First-principles data

ordered MgHf0.5Ti0.5 (R3m, no. 160) by r2SCAN meta-GGA -> unscreened Drude plasma energy 3.05 eV, minimum principal-axis bare plasma energy ħω_p,min 1.88 eV, lowest plasmon frequency 14.33 eV, negative of the ratio of the real to the imaginary part of the permittivity at 633 nm 0.42, total solar absorptance of an opaque surface 32 %, T_vis of a 10 nm film 15 %